Task: estimate the transition-state theory on r2SCAN+rVV10 result for a single Cu adatom on monolayer h-BN under 3% of biaxial tension (remark: this method missed its lab check on barriers).
Answer: jump rate per path along the easiest diffusion direction at 25 °C 4.4e+09 s⁻¹, jump rate per path along the easiest diffusion direction at 100 °C 1.4e+10 s⁻¹ and jump rate per path along the easiest diffusion direction at 250 °C 5.4e+10 s⁻¹